Crystal; Case; Method; Remark; Core-level C 1s binding energy (from the vacuum level of the adsorbate-free surface, calibrated to one measured line) [eV]
hydroxylated monoclinic HfO2(-111), with 2.3 terminal OH, 2.3 bridging OH and 2.3 H2O per nm²; "C atom (bonded to 3 H and N; one of 8 alike) of intact adsorbed Hf(NMe2)4, coverage 0.76 per nm²"; HSE06 ΔSCF on r2SCAN+rVV10 geometries; "its lab check passed, but had no case like this; at best metastable, as a reacted form is lower; a bond of the surface opens"; 290.09
a-SiO2 capped with 2.1 trimethylsiloxy and 2.1 OH groups per nm²; "C atom (in C6H10; bonded to 3 H and C; one of 2 alike) of reacted 3-hexyne (turned into C7H13 (with CH3 from the slab, on Si)), adsorbed at a surface density of 0.69 × 10¹⁴ per cm²"; r2SCAN ΔSCF on r2SCAN+rVV10 geometries; "its lab check passed, but had no case like this; one small patch, and a learned potential made the glass; the surface is metastable, as it has a lower form; other products may be lower"; 289.52
bare (0001) face of beta-Si3N4; "C atom (bonded to 3 H and C; one of 2 alike) of intact adsorbed AlMe2(OiPr), adsorbed at a surface density of 0.67 × 10¹⁴ per cm²"; r2SCAN ΔSCF on r2SCAN+rVV10 geometries; "its lab check passed, but had no case like this; the surface is metastable, as it has a lower form; at best metastable, as a reacted form is lower"; 291.07
fluorine-terminated anatase TiO2(101) with 5.2 terminal and 5.2 bridging F atoms per square nanometre; "C atom (bonded to O and 2 C; one of 2 alike) of intact adsorbed acetylacetone (enol), adsorbed at a surface density of 0.86 × 10¹⁴ per cm²"; PBEsol ΔSCF on r2SCAN+rVV10 geometries; "its lab check passed, but had no case like this; a bond of the surface opens"; 293.90